Computed values

## Ba3Mn2WO9 (P-3m1), Mg at the Mn position, 1/4 substitution
r²SCAN results
lattice parameter along the a axis: 5.679 Å
length of lattice vector c: 6.992 Å
average distance from the dopant site to its 6 nearest neighbors: 2.127 Å
relative change in mean atomic volume: -0.433 %

## EuHgSnS4 (Ama2), Al at the Hg position, 1/4 substitution
GGA-PBEsol results
lattice parameter along the a axis: 10.12 Å
b-axis lattice constant: 10.08 Å
length of lattice vector c: 6.586 Å
average distance from the dopant site to its 4 nearest neighbors: 2.299 Å
relative change in mean atomic volume: -0.745 %

## Ni2Ge (P63/mmc), Ga at the Ge position, 1/12 substitution
r²SCAN results
lattice parameter along the a axis: 3.982 Å
length of lattice vector c: 5.025 Å
average distance from the dopant site to its 11 nearest neighbors: 2.525 Å
relative change in mean atomic volume: -0.055 %

## La3Ir, (100)-oriented film, with a thickness of about 11 Å
GGA-PBEsol results
lattice parameter along the a axis: 6.496 Å
b-axis lattice constant: 9.979 Å
average nearest-neighbor distance: 2.793 Å
geometric thickness (center to center of the outermost atoms): 10.04 Å

## In5AlSb6 (P3m1), Te at the Sb position (site 4 of 6), 1/18 substitution
r²SCAN results
lattice parameter along the a axis: 4.627 Å
length of lattice vector c: 22.40 Å
average distance from the dopant site to its 4 nearest neighbors: 2.901 Å
relative change in mean atomic volume: 1.279 %

## Cs2SnF6 (Fm-3m), K at the Cs position, 12.5% K-doped
GGA-PBEsol results
lattice parameter along the a axis: 9.082 Å
average distance from the dopant site to its 12 nearest neighbors: 3.155 Å
relative change in mean atomic volume: -2.105 %

## Ti5Si (Cmmm)
r²SCAN results
lattice parameter along the a axis: 3.908 Å
b-axis lattice constant: 12.98 Å
length of lattice vector c: 3.814 Å
D_calc: 4.591 g/cc
average nearest-neighbor distance: 2.732 Å
average bond length from Si to its 12 closest atoms: 2.816 Å

## In2Ga3AsSb4 (Imm2)
r²SCAN results
lattice parameter along the a axis: 4.387 Å
b-axis lattice constant: 4.399 Å
length of lattice vector c: 31.10 Å